Calculated properties

AlBO4Zn (space group I-4, no. 82), pressure: 8 GPa / r2SCAN / dilatation ΔV/V: -4.530 %
Li2Al2TeSe3 (space group C2) / PBEsol / average volume per atom: 24 Å³ per atom
Pt5Ru (space group Cmmm, no. 65) / PET-OMat-S (machine-learned potential) (remark: without LO-TO splitting) / ω_max(Γ): 186 cm^-1
Rb3SbTe3 (space group R3m, no. 160) / PBEsol / elastic stiffness constant C13: 8.84 GPa / elastic stiffness constant C33: 31.71 GPa / elastic stiffness constant C44: 6.42 GPa / ν (Hill average): 0.264 / polycrystalline longitudinal elastic wave velocity v_l: 2.219 km s⁻¹ / polycrystalline transverse sound velocity: 1.257 km s⁻¹